Calculated properties

* monoclinic Sr₂ScSbO₆: DFT-r2SCAN density-of-states mass of the electrons 0.73 mₑ, density-of-states mass of the holes 8.65 mₑ, electrons' least distance to the next band, among the states near their edge 0.00 eV, electron mass in the lightest direction 0.62 mₑ, electron mass in the heaviest direction 0.69 mₑ, distance from the electrons' edge to the other spin's 0.00 eV
* P4Se3 in R3m: DFT-r2SCAN bulk modulus 5 GPa
* Fr2Mg2(SO4)3 in P213: DFT-HSE06 theoretical band gap 7.52 eV
* hafnium zirconium oxide (HfZrO) in P31m, no. 157: DFT-r2SCAN phonon-limited resistivity at 300 K along the best direction 24.39 μΩ cm, ratio of the highest to the lowest resistivity by direction 2.53, phonon-limited resistivity at 77 K by Ziman's formula in r2SCAN 5.76 μΩ cm, rise of the phonon-limited resistivity with temperature at 300 K in r2SCAN 0.378 % per K, Drude lifetime of the electrons at 300 K in r2SCAN 18.3 fs, plasma energy in r2SCAN 2.56 eV
* sodium niobium oxide (NaNbO₃) in Pc, no. 7: r²SCAN, for one domain at 0 K size of the longitudinal piezoelectric coefficient d along c 66.4 pC/N
* tetragonal TlInSe₂, temperature: 600, bands: hse06, carriers: electrons, doping: 19: strained cells' levels (r²SCAN, without spin-orbit coupling) electrons' deformation potential 4.0 eV
* thorium iridium antimonide (ThIrSb) in P6₃mc, no. 186: DFT-r2SCAN shear modulus 34 GPa, Young's modulus 93 GPa
* calcium hafnium vanadium oxide (CaHfV₂O₈) in I-4, no. 82: DFT-r2SCAN shear modulus 60 GPa, Young's modulus 159 GPa
* rhombohedral CuScO₂: DFT-HSE06 highest vibration at Γ, without the longitudinal shift, in HSE06 701 cm⁻¹, strength of the strongest infrared line in HSE06 2004 km/mol per formula unit, strength per volume of all the infrared lines in HSE06 55.99 km/mol per Å³, share of the strongest infrared line in the strength of all, in HSE06 70 %, frequency of the strongest infrared line in HSE06 352 cm⁻¹
* gallium bismuth antimonide (Ga₄BiSb₃) in Pmn2₁, no. 31: r²SCAN, with independent particles film's extinction coefficient k at 365 nm 3.24, film's refractive index n at 365 nm 3.30
* titanium indium carbide (Ti₃InC₂) in P6₃/mmc, no. 194: DFT-r2SCAN bulk modulus 161 GPa
* Pt2Te in P-3m1: a learned potential, on a structure that the potential relaxed and DFT didn't volume by a learned potential, on a structure that it relaxed and DFT didn't 19.07 Å³ per atom, formation energy by a learned potential, on a structure that it relaxed and DFT didn't -0.054 eV per atom, energy above rivals by a learned potential, on a structure that it relaxed and DFT didn't 163 meV per atom
* beryllium telluride (BeTe) in F-43m, no. 216, carriers: both: PBEsol, with HSE06's band energies hole mobility from full matrix elements, along the best axis 570 cm²/(V s), weighted hole mobility, the mobility times the density-of-states mass to the power 3/2 280 cm²/(V s), momentum relaxation time of holes 130 fs, size of the Seebeck coefficient with 10¹⁸ holes per cm³, by that model 380 μV/K, acoustic phonons' share of the holes' resistance, to the nearest 5% 30 %, holes' density-of-states mass on HSE06's bands 0.63 mₑ
* BaSr₇Ga₄Nb₄O₂₄ in P-43m, no. 215, (110) slab: DFT-r2SCAN surface energy 1.38 J/m2
* Sc4Rh3Ir in P4/mmm: DFT-r2SCAN shear modulus 65 GPa, Young's modulus 171 GPa
* zinc platinum oxide (Zn₂PtO₄) in P2/c, no. 13: DFT-r2SCAN lattice thermal conductivity in its best direction at 300 K by the Boltzmann equation in r2SCAN 21.09 W/(m K)
* potassium tantalum selenide (KTaSe₂) in P6₃/mmc, no. 194: evGW0 from r²SCAN least direct gap by evGW0 1.61 eV
* Si₂As in R-3m, no. 166: DFT-HSE06 theoretical least direct gap 1.53 eV
* Se₈S in C2, no. 5, temperature: 600, bands: hse06, carriers: holes, doping: 19: perturbation theory (r²SCAN) electronic permittivity, as AMSET was given it 7.6
* α-Mg₃Bi₂: DFT-HSE06 (remark: without spin-orbit coupling) theoretical band gap 0.22 eV [expt.: Mg3Bi2 (amorphous): optical gap 0.15 eV (film, possibly lowered by composition fluctuations, optical measurements)]
* magnesium mercury cadmium sulfide (MgHg₂CdS₄) in I-42m, no. 121: DFT-HSE06 theoretical band gap 1.73 eV
* CaCo₂SiO₆ in C2/m, no. 12, temperature: 300: r²SCAN+rVV10 lattice thermal conductivity along c at 300 K by the Boltzmann equation in r2SCAN 10.34 W/(m K)
* magnesium platinum oxide (MgPtO₃) in R-3, no. 148: DD-RSH-CAM with spin-orbit coupling theoretical band gap 4.87 eV
* niobium indium silicide (Nb₆InSi) in Pmna, no. 53: DFT-r2SCAN magnetic moment 0.00 μB/atom